Calculated properties

PBE0-D3(BJ)/SMD//B3LYP-D4 run on aqueous cleavage of the Si-Si bond of SiH2-SiH2 in the ring SiH2(SiH2)5 (a cluster model of amorphous silicon) by F⁻, associative pathway, 3 additional explicit waters, etchant concentration 1 mol/L (remark: this method missed its lab check) finished: relative Gibbs energy of the pre-reactive complex (25 °C, separated reactants as zero) = 30.7 kJ/mol, Gibbs energy of activation Δ‡G for TS1 measured from the isolated reactants (formation of the Si-F bond, 25 °C) = 59.1 kJ/mol, Gibbs free energy at 25 °C of adduct intermediate Int1 referenced to the infinitely separated reactants = 55.0 kJ/mol, G(INT2) − G(separated reactants) at 25 °C (bond broken, new group on the center) = 96.4 kJ/mol, relative Gibbs energy of IM3 at 25 °C (bond broken, new group bound to the center, separated reactants = 0) = 93.3 kJ/mol, Gibbs free energy change at 25 °C from the separated reactants to transition state 4 (H-transfer step) = 101.1 kJ/mol